Computed values

compound  space group  case  method  remark  result
S diffusion along the Σ11 (332)[1-10] symmetric tilt grain boundary in fcc Cu  -  -  DFT (r2SCAN)  this method missed its lab check  E(substitutional S) − E(most stable S state there) 0.01 eV; ΔE(S_Cu–V_Cu) vs. the lowest-energy S configuration there 0.26 eV; ΔE of the S interstitial or interstitialcy vs. the most stable S configuration there 0.00 eV
β-Si3N4(0001) with 6.0 NH2 and 6.0 NH per nm²  -  band of the C-H stretch of CH3 bonded to N (mixed with the antisymmetric C-H stretch of CH3 bonded to N; the higher in wavenumber of 2 such; 2 modes per cell) at the reacting site before the step N-Hf(NH2)(NMe2)2* + NH3 → N-Hf(NH2)2(NMe2)* + HNMe2 (earlier: Hf(NMe2)4 binds at N-H and loses NMe2 as HNMe2, then NH3 replaces the grafted group's NMe2 with NH2, releasing HNMe2), 1.5 nm² cell  r2SCAN+rVV10  such values missed their lab check in r2SCAN+rVV10  minimum harmonic wavenumber among the band's modes 3065 cm^-1; max. harmonic freq. in the band 3081 cm^-1; harmonic vibrational frequency for an electric field normal to the surface 3081 cm^-1; ω_harm (E ∥ surface) 3067 cm^-1
oxidation of the Si-H bond of Si(SiH3)3-H by H2O2 in HF-containing aqueous solution, Si(SiH3)3-H modelling Si  -  concerted oxidation pathway, 3 extra explicit waters, 1 mol L⁻¹ pre-associated etchant  r2SCAN-D4/SMD//B3LYP-D4  this method missed its lab check; another saddle is lower in this method  ΔG‡ at 25 °C (maximum rise in G from the reactants or any prior minimum) 103.9 kJ/mol; common logarithm of the transition-state theory (TST) rate per bond per second with 1 molar pre-associated etchant at 25 °C -5.4
silanol-terminated SiO2(101) in the α-cristobalite structure, αOH = 4.9 OH/nm² (single silanols only)  -  reaction O-Mn(C5H5)* + H2S → O-Mn(SH)* + CpH (co-reactant's ligand exchange; following O-H* + MnCp2 → O-Mn(C5H5)* + CpH; the grafted Mn is bonded to one O and one OH of the surface), periodic surface cell, 1.63 nm²  transition-state theory on HSE06-D3(BJ)//r2SCAN+rVV10  r2SCAN+rVV10 missed its lab check on barriers; the reference surface isn't in its lowest form; the reference surface relaxed to a lower form  log10 k (s⁻¹) for barrier crossing from the adsorbed state, 300 °C 9.5; log10 k (s⁻¹) for barrier crossing from the adsorbed state, 400 °C 9.9
the reaction Nb(CH3)3Cl2* + H* → Nb(CH3)3Cl* + HCl* on Si-terminated NbSi2(10-12) precovered with 9.8 H per nm²  -  1.53 nm² cell  harmonic transition-state theory on RPBE//rev-vdW-DF2  the layer rearranges into a higher form than its reference, and a lower one may exist; the barrier may be too low, as DFT didn't follow the whole path; DFT didn't follow the whole path; may be too fast, as any rise to the separated fragments isn't counted  log₁₀(k1/s⁻¹), forward step, per site with θ = 1 for each adsorbed reactant, T = 200 °C -1.8; log₁₀(k1/s⁻¹), forward step, per site with θ = 1 for each adsorbed reactant, T = 300 °C 0.9; log₁₀(k1/s⁻¹), forward step, per site with θ = 1 for each adsorbed reactant, T = 400 °C 2.8
bare RuO2(110) surface  -  ordered monolayer of the thiol C8H18S (R-SH → RS* + H*, R = octyl, H* on a surface anion), 3.4 molecules/nm², 2 per cell  BEEF-vdW on rev-vdW-DF2 geometries  not checked against measurements; r2SCAN+rVV10's magnetism here may be an artefact  work function of the unfunctionalized surface 5.79 eV
amorphous GaZnO_x (Ga/Zn = 2/1)  -  O atom (bonded to 3 Ga; 3.73 Å from the defect) at an O vacancy holding one H (charge +1; as H on metal; the missing O was bonded to 2 Ga and 1 Zn; nearest metals Zn at 1.7 Å, Ga at 1.8 Å, Ga at 3.1 Å, Ga at 3.3 Å and Ga at 3.3 Å)  DFT (r2SCAN)  such values missed their lab check; a learned potential made the glass  NQCC C_Q for ¹⁷O 4.03 MHz; asymmetry parameter of the nuclear quadrupole interaction 0.17
atomic H adsorbed on Ru(10-15) precovered with 1.2 dmpd per nm²  -  1.69 nm² cell, dmpd: 2,4-dimethylpentadienyl  optB88-vdW//rev-vdW-DF2  the same calculation in rev-vdW-DF2 missed its lab check on clean surfaces  H2(g)-referenced formation energy -0.61 eV
silicon (Si)  -  pair made of hydrogen in an interstitial position and a silver substitutional (H_i–Ag_Si), charge 0, spin 1, about C3v symmetry, nucleus: Si with 1 H at 1.49 Å and 3 Si at 2.33 Å, 4.29 Å from the atom with the most spin  DD-PBE0 on HSE06 geometries  not fully relaxed  net spin within the atom's Voronoi cell 0.007 electrons
IrH(PF3)4(ads) → Ir(PF3)4(ads) + H(ads) on Ir(111) at a PF3 precoverage of 1.9 nm⁻²  -  cell cross-section 1.61 nm^2  optB88-vdW//rev-vdW-DF2  the same calculation in rev-vdW-DF2 missed its lab check on clean surfaces' barriers; an adsorbed state may be short-lived; only a state on top of the layer, and a chemisorbed one may have been missed; no saddle, as the path falls straight to the products; further bonds break past the saddle  proposed-path barrier height above the adsorbed initial state 0.25 eV
zero-bias MIM junction of FE HfO2(001) (Pca2_1) with W(110) on both sides  -  8 cation planes thick, bcc W strained to fit the film, abrupt single-domain model, polarization counted from cubic fluorite, with 1/2 N added for each outermost cation at its top interface, polarized away from the top interface  LDA on r2SCAN+rVV10 geometries  the same calculation in HSE06 missed its lab check  electron Schottky barrier height with polarization pointing away from the interface 1.60 eV; electron Schottky barrier height with polarization pointing toward the interface 1.97 eV; Schottky barrier for holes ΦBp (P away from the contact) 2.71 eV; φBp at the interface where P points from the film into the electrode 2.35 eV
alpha-quartz germanium dioxide  -  pair made of an oxygen-site vacancy and a substitutional fluorine impurity at the oxygen site (VO–FO), global-minimum configuration found for each charge state  DD-r2SCAN  not checked against measurements  lowest of the three principal elastic dipole components, charge +1, Fermi level pinned to the VBM (positive = lattice dilation) -5.0 eV; middle of the three eigenvalues of the elastic dipole P, charge state q = +1, Fermi level pinned at the VBM, P > 0 for expansion -4.3 eV; highest elastic dipole principal value for the defect with charge +1, Fermi level at the top of the valence band (expansion positive) 1.3 eV
free-standing (101) slab of tetragonal (P42/nmc) HfO2 with 6 cation layers  -  Miller indices referred to the 3.6 × 3.6 × 5.2 Å cell, 2 H2O per face, 2 Al_Hf + 1 V_O per 45 Å² surface cell, dopants in the middle layers  r2SCAN on r2SCAN+rVV10 geometries  not checked against measurements; sensitive to the arrangement of H; its sign can depend on which middle layer the dopants took  dopant-induced change in the vacuum energy difference across the slab (surface with higher E_vac before doping minus the opposite surface) -0.97 eV
amorphous ZrO2  -  reaction Zr-O + HBr → Zr-Br + H-O of one molecule with one Zr-O bond, at one 1.94 Å bond picked for a low transition state, with the attacked Zr bonded to 6 O, and the leaving O to 2 Zr at an angle of 150° to the bond  r2SCAN on r2SCAN+rVV10 geometries  the same calculation in r2SCAN+rVV10 missed its lab check on reaction energies; a learned potential made the glass; other bonds change too; the search is unsure in glasses with a metal; the molecule falls apart with no barrier; the attacked bond doesn't fully break  energy of reaction from the separated gas molecule and glass, negative when energetically favored 0.09 eV
tetragonal rutile tin dioxide  -  pair made of a substitutional nitrogen impurity at the oxygen site and a substitutional nitrogen impurity at the oxygen site (NO–NO), charge -1, spin 1/2, about Cs symmetry, nucleus: Sn with 5 O at 2.04 to 2.09 Å and 1 N at 2.10 Å, 2.1 Å from the atom with the most spin  hybrid DFT (HSE06)  the isotropic part lacks core polarization  principal ¹¹⁹Sn hyperfine coupling constant of smallest magnitude 292 MHz; intermediate-magnitude principal component of the tin-119 hyperfine interaction 296 MHz; principal ¹¹⁹Sn hyperfine coupling constant of largest magnitude 322 MHz
gaseous SnMe3I  -  name: iodotrimethyltin  G0W0@ωB97X-D3(BJ)//ωB97X-D3(BJ)  not checked against measurements  binding energy of occupied level 8 counted down from the HOMO, degenerate levels counted once 22.2 eV; binding energy of occupied level 9 counted down from the HOMO, degenerate levels counted once 22.7 eV
amorphous In-Ga-Zn-O (In:Ga:Zn = 2:3:1)  -  Ga atom (bonded to 4 O; 3.76 Å from the defect) at an O vacancy (charge +2; the missing O was bonded to 1 In, 1 Ga and 1 Zn; nearest metals Zn at 1.7 Å, Ga at 1.9 Å, In at 2.3 Å, Ga at 3.5 Å and Ga at 3.8 Å)  LAK on r2SCAN geometries  such values missed their lab check; a learned potential made the glass  ⁷¹Ga C_Q -14.2 MHz
bare Mo(110) slab  -  surface Mo atom (bonded to H and 10 Mo, and to Si of the adsorbate; level with the adsorbate-free surface's top heavy atom; one of 2 alike) beside intact adsorbed SiH3(NEt2), adsorbed at an areal density of 0.89/nm²  r2SCAN on r2SCAN+rVV10 geometries  at best metastable, as a reacted form is lower  ground-state q_Bader(Mo) 0.12 e; Bader atomic charge q(Mo) in the core-hole final state, hole charge counted -0.36 e
Al(C2H5)F2_ads → Al(C2H5)F_ads + F_ads on aluminum-terminated Ni2Al3(10-11)  -  -  RPBE//rev-vdW-DF2  -  activation energy from the adsorbed reactant 0.44 eV; transition-state energy relative to the gas-phase reactant -1.30 eV
Co(CH2CHCH) adsorbate on the Co/Si-terminated CoSi2(110) facet  -  -  rev-vdW-DF2  some starts fell apart, so it may be short-lived  longest intra-adsorbate C-C bond length 1.51 Å
hydroxyl-covered (0001) face of alpha-Al2O3 bearing 15.3 bridged OH groups per square nanometre  -  Cl atom (in CH3AlClO3; bonded to Al; accepting 2 H bonds from O) of the adsorbed product of the step O-AlMeCl* + O3 → O-AlCl(CH2-OOOH)* (earlier: AlMe2Cl monomer binds at O-H and loses Me as CH4), adsorbed at an areal density of 0.73/nm²  HSE06 ΔSCF on r2SCAN+rVV10 geometries  its lab check passed, but had no case like this; the product may have lower forms  Cl 2p3/2 binding energy (referenced to the vacuum level of the adsorbate-free surface, calibrated to one measured line) 202.22 eV
o-hafnium oxide  Pca2_1, No. 29  iron in an interstitial position (Fe_i)  hybrid DFT (HSE06)  a lower state may be missing; a charge may not be stable; the carriers may be the host's own; this method missed its lab check  maximum stable charge state 5 e
amorphous InGaO_x (In/Ga = 1/2)  -  metal with the most spin at an O vacancy holding one H (charge 0; with one electron trapped on metals)  LAK on r2SCAN geometries  not checked against measurements; a learned potential made the glass; the isotropic part lacks core polarization; such forms are almost never the stable ones; some sites may ionize in a larger cell  isotropic ¹¹⁵In hfcc, mean across 8 sites where it is In 5537 MHz; ¹¹⁵In contact hyperfine constant (min over sites where that atom is In, N = 8) 2413 MHz; ¹¹⁵In isotropic hyperfine constant A_iso (highest of the 8 sites at which that atom is In) 9283 MHz; 1σ spread of ¹¹⁵In A_iso over 8 sites where that metal is In 2577 MHz
HfSi2  Cmcm  free-standing 1.48 nm diameter [100] nanowire, 39 atoms per repeat, as Hf13Si26  RPBE on rescaled r2SCAN geometries  not checked against measurements; partly reconstructed from the ideal cut  formation energy per atom relative to the parent bulk crystal at 0 K 0.421 eV/atom; excess energy per unit nominal surface area at 0 K 1.51 J/m2
the reaction AlH(CH3)2* → Al(CH3)2* + H* on Al/Co-terminated CoAl(110) precovered with 6.6 CH3 per nm²  -  0.91 nm² cell  RPBE//rev-vdW-DF2  -  transition-state energy relative to the gas-phase reactant -0.39 eV; transition-state destabilisation relative to the clean surface, both energies referenced to the gas (positive = less stable) 1.40 eV
a shorted capacitor of polar (Pca21) Hf0.5Zr0.5O2 (001) between RuAl(110) electrodes  -  8 cation planes thick, ordered alloy, CsCl-type RuAl strained to fit the film, abrupt single-domain model, polarization counted from cubic fluorite, with 1/2 O added for each outermost cation at its top interface, polarized away from the top interface, at the interface that the polarization points toward  r2SCAN+rVV10  not checked against measurements; the film reconstructed here  areal density of O(film)–Al(electrode) contacts 5.0 per nm²; smallest interatomic separation between film-side O and electrode-side Al 1.83 Å; avg. contact length, film O to electrode Al 1.92 Å; areal density of O(film)–Ru(electrode) contacts 7.6 per nm²; smallest interatomic separation between film-side O and electrode-side Ru 2.16 Å; avg. contact length, film O to electrode Ru 2.32 Å
splitting of Sn(OH)3-OSn(OH)3 (SnO2 model cluster) at the Sn–O bond by H2O2 (its O–O bond remaining unbroken) under aqueous conditions  -  3 addl. explicit H2O, 1 M etchant, alt. path (not lowest found), ligand association at the metal first  LC-ωPBE-D3(BJ)/SMD//B3LYP-D4  this method missed its lab check; rough, as a constrained structure stands in for a saddle; the metal has fewer neighbors than in many solids, so may react far more easily than its film; the metal may hold too few waters; ωB97M-V's barriers on metals are below measured ones; forms with a further bridge, which can be much lower, were left out  ΔG‡ at 25 °C (maximum rise in G from the reactants or any prior minimum) 45.6 kJ/mol
amorphous-phase Ga2O3  -  O atom (bonded to 3 Ga; 3.59 Å from the defect) at an O vacancy (charge 0; the missing O was bonded to 3 Ga; nearest metals Ga at 1.4 Å, Ga at 1.8 Å, Ga at 2.2 Å, Ga at 2.8 Å and Ga at 3.0 Å)  DFT (r2SCAN)  not checked against measurements; a learned potential made the glass; with the core hole its sign may differ  initial-state O 1s core-level binding energy shift relative to the O average in the defect-free film 0.07 eV; initial-state O 1s core-level shift (CLS) from the same atom's binding energy in the pristine structure 0.10 eV
bare NiAl(110)  -  ordered monolayer of the phosphonic acid C11H25O4P (R-PO(OH)2 → RPO3H* + ½ H2, R = 11-hydroxyundecyl), 3.46 molecules per nm², 2 per cell  optB88-vdW on rev-vdW-DF2 geometries  not checked against measurements  ΔE_rxn per molecule (vs uncoated surface + gas, negative if favourable) -3.68 eV
the reactant complex of the gas-phase protolysis ZnCl2 + CH3CH(CH3)OH → Zn(CH3CH(CH3)O)Cl + HCl  -  singlet  ωB97X-D3(BJ)  -  relative entropy at 298 K and 1 bar (vs. separated reactants) -138.3 J/(mol K); overall charge on the first reactant's atoms by Hirshfeld (stockholder) partitioning -0.21 e
bare rhodium (111) substrate  -  band of the bend of CH bonded to two C and Ru (mixed with the C-C stretch of CH bonded to two C and Ru; the 4th highest in wavenumber of 6 such; 2 modes per cell) at the reacting site after the step RuCp2 → Ru(C5H5)* + C5H5*, supercell cross-section 1.0 nm²  rev-vdW-DF2  such values missed their lab check in r2SCAN+rVV10; the product may have lower forms  intensity-weighted band center in the harmonic approximation 987 cm^-1
amorphous In-Ga-Zn-O (In:Ga:Zn = 4:1:1)  -  O atom (bonded to 3 In and 1 Ga at 1.87 to 2.41 Å), defect-free, melt-quenched sample 6  HSE06 on r2SCAN geometries  such values missed their lab check; a learned potential made the glass  NQCC C_Q for ¹⁷O 3.46 MHz